Computed values

polar orthorhombic (Pca21) Hf0.5Zr0.5O2 with uncompensated vacancies on 1.56% of the O sites, (001) film at 0% biaxial strain, one quasi-random Hf16Zr16O63 cell, uniform polarization reversal with oxygen crossing the cation planes, through Pbcm
functional: PBEsol
remark: the same calculation in r2SCAN+rVV10 missed its lab check; real films switch at far lower fields
forward-switching intrinsic Ec, from the steepest gradient of the energy–polarization path: 15.7 MV/cm
Ec,int from the path's maximum slope, backward direction: 15.8 MV/cm

ZrO2:(Al,W) in the polar Pca2₁ phase, on 6.25% and 3.12% of cation sites respectively, unstressed, one Zr29Al2WO64 SQS, uniform polarization inversion, polar → tetragonal → reversed polar
functional: r2SCAN
remark: the same calculation in r2SCAN+rVV10 missed its lab check; the tetragonal structure is distorted; real films switch at far lower fields
forward-switching intrinsic Ec, from the steepest gradient of the energy–polarization path: 10.8 MV/cm
Ec,int from the path's maximum slope, backward direction: 5.1 MV/cm

ZrO2:(La,Mo) in the polar Pca2₁ phase, on 12.5% and 6.25% of cation sites respectively, unstressed, one Zr26La4Mo2O64 SQS, uniform polarization inversion, polar → tetragonal → reversed polar
functional: LDA
remark: the same calculation in r2SCAN+rVV10 missed its lab check; probably an upper bound; the tetragonal structure is distorted; real films switch at far lower fields
forward-switching intrinsic Ec, from the steepest gradient of the energy–polarization path: 9.5 MV/cm
Ec,int from the path's maximum slope, backward direction: 12.4 MV/cm

Ca-Sn co-doped wurtzite GaN with 4.17% Ca and 4.17% Sn on the cation sites, unstressed, one Ga44Ca2Sn2N48 SQS, uniform polarity inversion across the flat-layer hexagonal state
functional: LDA
remark: the same calculation in r2SCAN+rVV10 missed its lab check; real films switch at far lower fields
forward-switching intrinsic Ec, from the steepest gradient of the energy–polarization path: 38.6 MV/cm
Ec,int from the path's maximum slope, backward direction: 38.2 MV/cm